Simulation summary

[PBEsol] CrReO6 (space group No. 99), on the lattice of CrMoO6: N(E) within ~0.2 eV of EF = 0.334 states/eV per atom, spin polarization near EF = 16.99 %, highest spin magnetic moment among all atomic sites = 0.143 μ_B
[r²SCAN] LiNbF3 (space group No. 194): N(E) within ~0.2 eV of EF = 1.287 states/eV per atom
[PBEsol] MoCo3 (space group No. 221): N(E) within ~0.2 eV of EF = 0.856 states/eV per atom, mean Fermi speed = 2.390 10⁵ m/s, spin polarization near EF = -4.15 %, GH = 157.1 GPa, VRH-averaged elastic modulus E = 398.8 GPa, elastic tensor component C11 = 444.9 GPa
[MS2] Fe6PtCo (space group P4/mmm), -1.5% biaxial strain in the (110) plane: N(E) within ~0.2 eV of EF = 0.446 states/eV per atom, spin polarization near EF = -29.42 %, highest spin magnetic moment among all atomic sites = 2.828 μ_B